Calculated properties

We ran transition-state theory with Eckart tunneling on ωB97M-V//ωB97X-D3(BJ) on the gas-phase abstraction Rh(EtCp)(chd) + CH3 → Rh(cyclo[C(CHCH3)CHCHCHCH])(chd) + CH4 (chd: 1,3-cyclohexadiene) (remark: not checked against measurements) and found that its decadic logarithm of the fraction of reactive collisions in the infinite-pressure limit at 100 °C is -8.7, its decadic logarithm of the fraction of reactive collisions in the infinite-pressure limit at 200 °C is -7.8, its decadic logarithm of the fraction of reactive collisions in the infinite-pressure limit at 300 °C is -7.2 and its decadic logarithm of the fraction of reactive collisions in the infinite-pressure limit at 400 °C is -6.7.

When the gas-phase protolysis Pt(CH3O)(CH3)(cod) + CH3OH → Pt(CH3O)2(cod) + CH4 (cod: 1,5-cyclooctadiene) is calculated with transition-state theory with Eckart tunneling on ωB97M-V//ωB97X-D3(BJ) (remark: this method missed its lab check on rates), the decadic logarithm of the fraction of reactive collisions in the infinite-pressure limit at 100 °C is -28.1, the decadic logarithm of the fraction of reactive collisions in the infinite-pressure limit at 200 °C is -23.6, the decadic logarithm of the fraction of reactive collisions in the infinite-pressure limit at 300 °C is -20.5 and the decadic logarithm of the fraction of reactive collisions in the infinite-pressure limit at 400 °C is -18.4.

When the gas-phase addition Mo((CH3)3CN)2Cl2 + N2H4 → Mo((CH3)3CNH)((CH3)3CN)(NH2NH)Cl2 is calculated with transition-state theory with Eckart tunneling on ωB97M-V//ωB97X-D3(BJ) (ωB97X-V for some structures) (remark: not checked against measurements; may be far slower at low pressure), the decadic logarithm of the fraction of reactive collisions in the infinite-pressure limit at 100 °C is -14.0, the decadic logarithm of the fraction of reactive collisions in the infinite-pressure limit at 200 °C is -12.6, the decadic logarithm of the fraction of reactive collisions in the infinite-pressure limit at 300 °C is -11.5 and the decadic logarithm of the fraction of reactive collisions in the infinite-pressure limit at 400 °C is -10.7.

We ran transition-state theory with Eckart tunneling on ωB97M-V//ωB97X-D3(BJ) on the gas-phase reaction Ru(C2H5)Cp(CO)2 + Si(O)(OSiH3)2 → Ru(OSi(OSiH3)2(CH2CH3))Cp(CO)2 (second reactant: a molecular model of a silanone, which is an Si=O; surface modeled: silica) (remark: not checked against measurements; overstated, as the saddle lies below the reactants) and found that its decadic logarithm of the fraction of reactive collisions in the infinite-pressure limit at 100 °C is -6.5, its decadic logarithm of the fraction of reactive collisions in the infinite-pressure limit at 200 °C is -6.6, its decadic logarithm of the fraction of reactive collisions in the infinite-pressure limit at 300 °C is -6.7 and its decadic logarithm of the fraction of reactive collisions in the infinite-pressure limit at 400 °C is -6.7.

We ran transition-state theory with Eckart tunneling on ωB97M-V//ωB97X-D3(BJ) on the gas-phase protolysis MoH2Cp2 + (CH3)3CNH2 → MoH((CH3)3CNH)Cp2 + H2 (remark: this method missed its lab check on rates) and found that its decadic logarithm of the fraction of reactive collisions in the infinite-pressure limit at 100 °C is -44.8, its decadic logarithm of the fraction of reactive collisions in the infinite-pressure limit at 200 °C is -36.6, its decadic logarithm of the fraction of reactive collisions in the infinite-pressure limit at 300 °C is -31.2 and its decadic logarithm of the fraction of reactive collisions in the infinite-pressure limit at 400 °C is -27.4.

When the gas-phase silylation VOCl3 + Si2Cl6 → VO(SiCl3)Cl2 + SiCl4 is calculated with transition-state theory with Eckart tunneling on ωB97M-V//ωB97X-D3(BJ) (remark: not checked against measurements), the decadic logarithm of the fraction of reactive collisions in the infinite-pressure limit at 100 °C is -37.8, the decadic logarithm of the fraction of reactive collisions in the infinite-pressure limit at 200 °C is -31.1, the decadic logarithm of the fraction of reactive collisions in the infinite-pressure limit at 300 °C is -26.7 and the decadic logarithm of the fraction of reactive collisions in the infinite-pressure limit at 400 °C is -23.6.

We ran transition-state theory with Eckart tunneling on ωB97M-V//ωB97X-D3(BJ) on the gas-phase protolysis MgCp2 + CH3OH → Mg(CH3O)Cp + CpH (remark: this method missed its lab check on rates) and found that its decadic logarithm of the fraction of reactive collisions in the infinite-pressure limit at 100 °C is -7.1, its decadic logarithm of the fraction of reactive collisions in the infinite-pressure limit at 200 °C is -6.5, its decadic logarithm of the fraction of reactive collisions in the infinite-pressure limit at 300 °C is -6.1 and its decadic logarithm of the fraction of reactive collisions in the infinite-pressure limit at 400 °C is -5.8.